Computed values

Task: estimate the ωB97X-D3(BJ) result for the homogeneous gas reaction Ga(C2H5)3 + CF3 → Ga(CH3CH)(C2H5)2 + CHF3 (abstraction route).
Answer: Hirshfeld charge of Ga in the first product 0.46 e, r_C–H (new bond in product 2) 1.10 Å, C-H Mayer BO (bond formed, product 2) 0.99 and C Hirshfeld charge (product 2) 0.21 e